Computed values

transition-state theory with Eckart tunneling on ωB97M-V//ωB97X-D3(BJ) predicts that the gas-phase reaction of RhCl3 with CH4 giving the oxidative-addition product RhH(CH3)Cl3 (remark: this method missed its lab check on rates; a ground state's spin is unsure; a lower saddle may exist; needs a change of spin, so may be far slower; may be far slower at low pressure; a path in another spin may be far faster) has a log10 of the reaction probability per collision (100 °C, triplet path, high-pressure limit) of -21.2, a log10 of the reaction probability per collision (200 °C, triplet path, high-pressure limit) of -17.4, a log10 of the reaction probability per collision (300 °C, triplet path, high-pressure limit) of -14.8 and a log10 of the reaction probability per collision (400 °C, triplet path, high-pressure limit) of -13.0.

transition-state theory with Eckart tunneling on ωB97M-V//ωB97X-D3(BJ) predicts that the gas-phase reaction between WOCl4 and H2S yielding the addition product W(OH)(SH)Cl4 (remark: not checked against measurements; may be far slower at low pressure) has a log10 of the reaction probability per collision (100 °C, high-pressure limit) of -20.4, a log10 of the reaction probability per collision (200 °C, high-pressure limit) of -17.1, a log10 of the reaction probability per collision (300 °C, high-pressure limit) of -14.9 and a log10 of the reaction probability per collision (400 °C, high-pressure limit) of -13.2.

transition-state theory with Eckart tunneling on ωB97M-V//ωB97X-D3(BJ) gives the metathesis reaction HfHCl3 + SiH4 → HfH2Cl2 + SiH3Cl in the gas phase (remark: not checked against measurements) a log10 of the reaction probability per collision (100 °C, high-pressure limit) of -19.3, a log10 of the reaction probability per collision (200 °C, high-pressure limit) of -16.2, a log10 of the reaction probability per collision (300 °C, high-pressure limit) of -14.1 and a log10 of the reaction probability per collision (400 °C, high-pressure limit) of -12.6.

transition-state theory with Eckart tunneling on ωB97M-V//ωB97X-D3(BJ) gives gas-phase MoO2F2 + (CH3)3CNH2 ⟶ MoO2((CH3)3CNH)F + HF (remark: this method missed its lab check on rates) a log10 of the reaction probability per collision (100 °C, high-pressure limit) of -9.1, a log10 of the reaction probability per collision (200 °C, high-pressure limit) of -8.5, a log10 of the reaction probability per collision (300 °C, high-pressure limit) of -8.1 and a log10 of the reaction probability per collision (400 °C, high-pressure limit) of -7.8.

transition-state theory with Eckart tunneling on ωB97M-V//ωB97X-D3(BJ) gives the gas-phase protolysis TiCpCl3 + HI → TiCl3I + CpH (remark: this method missed its lab check on rates) a log10 of the reaction probability per collision (100 °C, high-pressure limit) of -28.7, a log10 of the reaction probability per collision (200 °C, high-pressure limit) of -23.8, a log10 of the reaction probability per collision (300 °C, high-pressure limit) of -20.6 and a log10 of the reaction probability per collision (400 °C, high-pressure limit) of -18.3.

transition-state theory with Eckart tunneling on ωB97M-V//ωB97X-D3(BJ) gives the gas-phase oxidative addition Mo(EtCp)2 + HCl → MoH(EtCp)2Cl (remark: this method missed its lab check on rates; needs a change of spin, so may be far slower; may be far slower at low pressure) a log10 of the reaction probability per collision (100 °C, triplet path, high-pressure limit) of -5.4, a log10 of the reaction probability per collision (200 °C, triplet path, high-pressure limit) of -5.2, a log10 of the reaction probability per collision (300 °C, triplet path, high-pressure limit) of -5.0 and a log10 of the reaction probability per collision (400 °C, triplet path, high-pressure limit) of -4.9.

transition-state theory with Eckart tunneling on ωB97M-V//ωB97X-D3(BJ) gives the gas-phase oxidative addition Rh(C2H4)Cp + SiHCl3 → RhH(SiCl3)(C2H4)Cp (remark: this method missed its lab check on rates; overstated, as the saddle lies below the reactants; may be far slower at low pressure) a log10 of the reaction probability per collision (100 °C, high-pressure limit) of -2.7, a log10 of the reaction probability per collision (200 °C, high-pressure limit) of -3.4, a log10 of the reaction probability per collision (300 °C, high-pressure limit) of -3.8 and a log10 of the reaction probability per collision (400 °C, high-pressure limit) of -4.1.

transition-state theory with Eckart tunneling on ωB97M-V//ωB97X-D3(BJ) predicts that the gas-phase protolysis SiF3NH2 + NH3 → SiF2(NH2)2 + HF (remark: this method missed its lab check on rates) has a log10 of the reaction probability per collision (100 °C, high-pressure limit) of -17.2, a log10 of the reaction probability per collision (200 °C, high-pressure limit) of -14.7, a log10 of the reaction probability per collision (300 °C, high-pressure limit) of -13.0 and a log10 of the reaction probability per collision (400 °C, high-pressure limit) of -11.8.

transition-state theory with Eckart tunneling on ωB97M-V//ωB97X-D3(BJ) gives the metathesis reaction Mo(CH3)Cl4 + Al(CH3)3 → Mo(CH3)2Cl3 + Al(CH3)2Cl in the gas phase (remark: not checked against measurements; in ωB97M-V at 300 °C it's limited by collisions, so only an upper bound; overstated, as the saddle lies below the reactants) a log10 of the reaction probability per collision (100 °C, high-pressure limit) of 0.0, a log10 of the reaction probability per collision (200 °C, high-pressure limit) of 0.0, a log10 of the reaction probability per collision (300 °C, high-pressure limit) of -0.2 and a log10 of the reaction probability per collision (400 °C, high-pressure limit) of -0.7.

transition-state theory with Eckart tunneling on ωB97M-V//ωB97X-D3(BJ) gives the gas-phase silylation Ti(CH3)Cl3 + SiHCl3 → Ti(SiCl3)Cl3 + CH4 (remark: not checked against measurements) a log10 of the reaction probability per collision (100 °C, high-pressure limit) of -23.6, a log10 of the reaction probability per collision (200 °C, high-pressure limit) of -19.9, a log10 of the reaction probability per collision (300 °C, high-pressure limit) of -17.6 and a log10 of the reaction probability per collision (400 °C, high-pressure limit) of -15.9.

transition-state theory with Eckart tunneling on ωB97M-V//ωB97X-D3(BJ) gives the abstraction MoOCl3(g) + SiCl3(g) → MoOCl2(g) + SiCl4(g) (remark: not checked against measurements; overstated, as the saddle lies below the reactants) a log10 of the reaction probability per collision (100 °C, high-pressure limit) of -0.3, a log10 of the reaction probability per collision (200 °C, high-pressure limit) of -1.5, a log10 of the reaction probability per collision (300 °C, high-pressure limit) of -2.4 and a log10 of the reaction probability per collision (400 °C, high-pressure limit) of -3.0.

transition-state theory with Eckart tunneling on ωB97M-V//ωB97X-D3(BJ) predicts that the gas-phase ligand exchange Rh(EtCp)(chd) + AlH3 → RhH(chd) + AlH2(EtCp) (chd: 1,3-cyclohexadiene) (remark: not checked against measurements; in ωB97M-V at 300 °C it's limited by the products' separation, so only an upper bound) has a log10 of the reaction probability per collision (100 °C, high-pressure limit) of -18.2, a log10 of the reaction probability per collision (200 °C, high-pressure limit) of -13.8, a log10 of the reaction probability per collision (300 °C, high-pressure limit) of -10.8 and a log10 of the reaction probability per collision (400 °C, high-pressure limit) of -8.8.

transition-state theory with Eckart tunneling on ωB97M-V//ωB97X-D3(BJ) predicts that the gas-phase protolysis WH(CH3O)Cp2 + CH3OH → W(CH3O)2Cp2 + H2 (remark: this method missed its lab check on rates) has a log10 of the reaction probability per collision (100 °C, high-pressure limit) of -33.1, a log10 of the reaction probability per collision (200 °C, high-pressure limit) of -27.2, a log10 of the reaction probability per collision (300 °C, high-pressure limit) of -23.3 and a log10 of the reaction probability per collision (400 °C, high-pressure limit) of -20.5.

transition-state theory with Eckart tunneling on ωB97M-V//ωB97X-D3(BJ) predicts that the gas-phase reaction SiF2(OH)2 + H2O → SiF(OH)3 + HF (remark: this method missed its lab check on rates) has a log10 of the reaction probability per collision (100 °C, high-pressure limit) of -17.8, a log10 of the reaction probability per collision (200 °C, high-pressure limit) of -15.2, a log10 of the reaction probability per collision (300 °C, high-pressure limit) of -13.5 and a log10 of the reaction probability per collision (400 °C, high-pressure limit) of -12.3.

transition-state theory with Eckart tunneling on ωB97M-V//ωB97X-D3(BJ) predicts that the reaction of CuI with SiH2Cl2 to form Cu(SiHCl2) and HI in the gas phase (remark: not checked against measurements) has a log10 of the reaction probability per collision (100 °C, high-pressure limit) of -16.3, a log10 of the reaction probability per collision (200 °C, high-pressure limit) of -13.6, a log10 of the reaction probability per collision (300 °C, high-pressure limit) of -11.8 and a log10 of the reaction probability per collision (400 °C, high-pressure limit) of -10.6.

transition-state theory with Eckart tunneling on ωB97M-V//ωB97X-D3(BJ) predicts that gas-phase oxidative addition of N2H4 at Pt(CH3)2(cod) to form Pt(CH3)2(NH2)2(cod) (cod: 1,5-cyclooctadiene) (remark: this method missed its lab check on rates; spin-contaminated; may be far slower at low pressure) has a log10 of the reaction probability per collision (100 °C, high-pressure limit) of -43.0, a log10 of the reaction probability per collision (200 °C, high-pressure limit) of -35.0, a log10 of the reaction probability per collision (300 °C, high-pressure limit) of -29.7 and a log10 of the reaction probability per collision (400 °C, high-pressure limit) of -25.9.

transition-state theory with Eckart tunneling on ωB97M-V//ωB97X-D3(BJ) (ωB97X-V for some structures) gives the abstraction RuCl2(CO)3(g) + CH3(g) → RuCl(CO)3(g) + CH3Cl(g) (remark: not checked against measurements) a log10 of the reaction probability per collision (100 °C, high-pressure limit) of -6.3, a log10 of the reaction probability per collision (200 °C, high-pressure limit) of -5.9, a log10 of the reaction probability per collision (300 °C, high-pressure limit) of -5.6 and a log10 of the reaction probability per collision (400 °C, high-pressure limit) of -5.4.

transition-state theory with Eckart tunneling on ωB97M-V//ωB97X-D3(BJ) predicts that the gas-phase ligand-exchange reaction Nb(N(CH3)2)5 + SiH2Cl2 → Nb(N(CH3)2)4Cl + SiH2ClN(CH3)2 (remark: not checked against measurements) has a log10 of the reaction probability per collision (100 °C, high-pressure limit) of -10.4, a log10 of the reaction probability per collision (200 °C, high-pressure limit) of -9.8, a log10 of the reaction probability per collision (300 °C, high-pressure limit) of -9.4 and a log10 of the reaction probability per collision (400 °C, high-pressure limit) of -9.2.

transition-state theory with Eckart tunneling on ωB97M-V//ωB97X-D3(BJ) gives the gas-phase reaction of Pt(CH3)2(CO)2 with GeH4 giving the oxidative-addition product PtH(GeH3)(CH3)2(CO)2 (remark: this method missed its lab check on rates; may be far slower at low pressure) a log10 of the reaction probability per collision (100 °C, high-pressure limit) of -16.3, a log10 of the reaction probability per collision (200 °C, high-pressure limit) of -13.8, a log10 of the reaction probability per collision (300 °C, high-pressure limit) of -12.1 and a log10 of the reaction probability per collision (400 °C, high-pressure limit) of -10.9.

transition-state theory with Eckart tunneling on ωB97M-V//ωB97X-D3(BJ) gives the gas-phase ligand exchange TaH3Cp2 + SiH2Cl2 → TaH2Cp2Cl + SiH3Cl (remark: not checked against measurements; part of the path wasn't followed, so the barrier may be higher) a log10 of the reaction probability per collision (100 °C, high-pressure limit) of -16.6, a log10 of the reaction probability per collision (200 °C, high-pressure limit) of -14.3, a log10 of the reaction probability per collision (300 °C, high-pressure limit) of -12.7 and a log10 of the reaction probability per collision (400 °C, high-pressure limit) of -11.6.

transition-state theory with Eckart tunneling on ωB97M-V//ωB97X-D3(BJ) gives the abstraction Al(CH3)3(g) + CF3(g) → Al(CH2)(CH3)2(g) + CHF3(g) a log10 of the reaction probability per collision (100 °C, high-pressure limit) of -8.2, a log10 of the reaction probability per collision (200 °C, high-pressure limit) of -7.6, a log10 of the reaction probability per collision (300 °C, high-pressure limit) of -7.2 and a log10 of the reaction probability per collision (400 °C, high-pressure limit) of -6.9.

transition-state theory with Eckart tunneling on ωB97M-V//ωB97X-D3(BJ) predicts that the ligand-exchange reaction SiH2(CH3)[N(CH3)2] + AlH3 → SiH3N(CH3)2 + AlH2(CH3) in the gas phase (remark: not checked against measurements) has a log10 of the reaction probability per collision (100 °C, high-pressure limit) of -13.6, a log10 of the reaction probability per collision (200 °C, high-pressure limit) of -11.8, a log10 of the reaction probability per collision (300 °C, high-pressure limit) of -10.6 and a log10 of the reaction probability per collision (400 °C, high-pressure limit) of -9.8.

transition-state theory with Eckart tunneling on ωB97M-V//ωB97X-D3(BJ) (ωB97X-V for some structures) predicts that the gas-phase ligand exchange MoCl4 + Al(C2H5)3 → Mo(C2H5)Cl3 + Al(C2H5)2Cl (remark: not checked against measurements; in ωB97M-V at 300 °C it's limited by collisions, so only an upper bound; a far lower saddle may exist; overstated, as the saddle lies below the reactants) has a log10 of the reaction probability per collision (100 °C, high-pressure limit) of 0.0, a log10 of the reaction probability per collision (200 °C, high-pressure limit) of 0.0, a log10 of the reaction probability per collision (300 °C, high-pressure limit) of 0.0 and a log10 of the reaction probability per collision (400 °C, high-pressure limit) of 0.0.

transition-state theory with Eckart tunneling on ωB97M-V//ωB97X-D3(BJ) predicts that the gas-phase reaction of Mo(C6H6)(CO)2 with HCl giving the oxidative-addition product MoH(C6H6)Cl(CO)2 (remark: this method missed its lab check on rates; in ωB97M-V at 300 °C it's limited by collisions, so only an upper bound; part of the path wasn't followed, so the barrier may be higher; overstated, as the saddle lies below the reactants; may be far slower at low pressure) has a log10 of the reaction probability per collision (100 °C, high-pressure limit) of 0.0, a log10 of the reaction probability per collision (200 °C, high-pressure limit) of 0.0, a log10 of the reaction probability per collision (300 °C, high-pressure limit) of 0.0 and a log10 of the reaction probability per collision (400 °C, high-pressure limit) of -0.1.

transition-state theory with Eckart tunneling on ωB97M-V//ωB97X-D3(BJ) predicts that the metathesis reaction MoO2I2 + Al(C2H5)3 → MoO2(C2H5)I + Al(C2H5)2I in the gas phase (remark: not checked against measurements; overstated, as the saddle lies below the reactants) has a log10 of the reaction probability per collision (100 °C, high-pressure limit) of -2.7, a log10 of the reaction probability per collision (200 °C, high-pressure limit) of -3.7, a log10 of the reaction probability per collision (300 °C, high-pressure limit) of -4.3 and a log10 of the reaction probability per collision (400 °C, high-pressure limit) of -4.7.

transition-state theory with Eckart tunneling on ωB97M-V//ωB97X-D3(BJ) predicts that the gas-phase oxidative addition Mo(EtCp)2 + CH4 → MoH(EtCp)2(CH3) (remark: this method missed its lab check on rates; needs a change of spin, so may be far slower; another path, which needs no crossing of spins, may set the rate; may be far slower at low pressure) has a log10 of the reaction probability per collision (100 °C, singlet path, high-pressure limit) of -14.7, a log10 of the reaction probability per collision (200 °C, singlet path, high-pressure limit) of -12.7, a log10 of the reaction probability per collision (300 °C, singlet path, high-pressure limit) of -11.4 and a log10 of the reaction probability per collision (400 °C, singlet path, high-pressure limit) of -10.4.

transition-state theory with Eckart tunneling on ωB97M-V//ωB97X-D3(BJ) predicts that the gas-phase protolysis TiBr3Cl + HCl → TiBr2Cl2 + HBr (remark: this method missed its lab check on rates) has a log10 of the reaction probability per collision (100 °C, high-pressure limit) of -12.1, a log10 of the reaction probability per collision (200 °C, high-pressure limit) of -10.2, a log10 of the reaction probability per collision (300 °C, high-pressure limit) of -9.0 and a log10 of the reaction probability per collision (400 °C, high-pressure limit) of -8.1.

transition-state theory with Eckart tunneling on ωB97M-V//ωB97X-D3(BJ) gives the gas-phase oxidative addition Ru(C2H5)Cp(CO) + HF → RuH(C2H5)CpF(CO) (remark: this method missed its lab check on rates; part of the path wasn't followed, so the barrier may be higher; may be far slower at low pressure) a log10 of the reaction probability per collision (100 °C, high-pressure limit) of -16.0, a log10 of the reaction probability per collision (200 °C, high-pressure limit) of -13.5, a log10 of the reaction probability per collision (300 °C, high-pressure limit) of -11.8 and a log10 of the reaction probability per collision (400 °C, high-pressure limit) of -10.6.

transition-state theory with Eckart tunneling on ωB97M-V//ωB97X-D3(BJ) predicts that the gas-phase protolysis MoO2(NH2)Br + NH3 → MoO2(NH2)2 + HBr (remark: this method missed its lab check on rates) has a log10 of the reaction probability per collision (100 °C, high-pressure limit) of -12.3, a log10 of the reaction probability per collision (200 °C, high-pressure limit) of -10.6, a log10 of the reaction probability per collision (300 °C, high-pressure limit) of -9.5 and a log10 of the reaction probability per collision (400 °C, high-pressure limit) of -8.7.

transition-state theory with Eckart tunneling on ωB97M-V//ωB97X-D3(BJ) predicts that the gas-phase reaction In(CH3)2(OH) + H2O → In(CH3)(OH)2 + CH4 (remark: this method missed its lab check on rates) has a log10 of the reaction probability per collision (100 °C, high-pressure limit) of -12.4, a log10 of the reaction probability per collision (200 °C, high-pressure limit) of -10.9, a log10 of the reaction probability per collision (300 °C, high-pressure limit) of -9.8 and a log10 of the reaction probability per collision (400 °C, high-pressure limit) of -8.9.

transition-state theory with Eckart tunneling on ωB97M-V//ωB97X-D3(BJ) gives the gas-phase reaction Ti(OH)2Cl2 + H2O → Ti(OH)3Cl + HCl (remark: this method missed its lab check on rates) a log10 of the reaction probability per collision (100 °C, high-pressure limit) of -8.3, a log10 of the reaction probability per collision (200 °C, high-pressure limit) of -7.5, a log10 of the reaction probability per collision (300 °C, high-pressure limit) of -6.9 and a log10 of the reaction probability per collision (400 °C, high-pressure limit) of -6.5.

transition-state theory with Eckart tunneling on ωB97M-V//ωB97X-D3(BJ) gives the gas-phase oxygen atom transfer (OAT) reaction of RhH(PF3)3 with N2O forming RhH(O)(PF3)3 and N2 (remark: this method missed its lab check on rates; needs a change of spin, so may be far slower; a far lower saddle may exist) a log10 of the reaction probability per collision (100 °C, singlet path, high-pressure limit) of -27.7, a log10 of the reaction probability per collision (200 °C, singlet path, high-pressure limit) of -22.7, a log10 of the reaction probability per collision (300 °C, singlet path, high-pressure limit) of -19.4 and a log10 of the reaction probability per collision (400 °C, singlet path, high-pressure limit) of -17.0.